Calculated properties

| compound | symmetry | case | method | remark | result |
|---|---|---|---|---|---|
| Fe5Mn3 | I4/mmm | - | HSE12 | doubtful: it relaxed to a cell whose proportions differ from the given one's by over 8% | electronic density of states near the Fermi level (within about 0.2 eV) 0.318 states/eV per atom; near-E_F spin polarization -24.64 %; maximum site-projected spin moment 4.170 Bohr magnetons |
| ZrPt2S2Se4 | P3m1 | - | LDA+SOC | - | electronic density of states near the Fermi level (within about 0.2 eV) 0.164 states/eV per atom |
| tantalum(IV) selenide | Fmm2, No. 42 | - | DFT-LDA | - | electronic density of states near the Fermi level (within about 0.2 eV) 0.825 states/eV per atom; average v_F 2.634 10⁵ m/s |
| In2BSbAs2 | Imm2, No. 44 | +1% uniaxial strain along [100] | mBEEF | - | electronic density of states near the Fermi level (within about 0.2 eV) 0.089 states/eV per atom |
| Zr3Te2 | I4/mmm, No. 139 | +3% biaxial strain in the (001) plane | r2SCAN+D3(BJ) | - | electronic density of states near the Fermi level (within about 0.2 eV) 0.464 states/eV per atom; strain energy 27.96 meV per atom; average in-plane stress (tensile positive) 5.720 GPa |
| CoSbTe | Pmn2_1, No. 31 | on the lattice of IrSbTe | r²SCAN | - | electronic density of states near the Fermi level (within about 0.2 eV) 0.227 states/eV per atom |
| CoCuAuNi2 | P4mm | +1.6% biaxial strain in the (001) plane | r²SCAN | - | electronic density of states near the Fermi level (within about 0.2 eV) 0.863 states/eV per atom; near-E_F spin polarization -64.19 %; maximum site-projected spin moment 2.071 Bohr magnetons; strain energy 1.315 meV per atom; average in-plane stress (tensile positive) 1.079 GPa |
| MgScRhPt | F-43m | - | WC | - | electronic density of states near the Fermi level (within about 0.2 eV) 0.472 states/eV per atom; average v_F 4.107 10⁵ m/s |